Computed values

With PBEsol on r2SCAN geometries, we obtain for Cu on Zr's site in amorphous ZrB2 (mean over sites) (remark: not checked against measurements; a learned potential made the glass; some hops differ from the host atom's; some hops end in hardly any well; sites were chosen for an easy hop of the host's atom) a relative activation energy for vacancy hopping vs Zr (barrier difference less binding) of -0.88 eV.
With r²SCAN, we obtain for W on Zr's site in amorphous Ru50Zr50 (mean over sites) (remark: this method missed its lab check; a learned potential made the glass; only 1 site gave a value; sites were chosen for an easy hop of the host's atom) a relative activation energy for vacancy hopping vs Zr (barrier difference less binding) of 0.51 eV.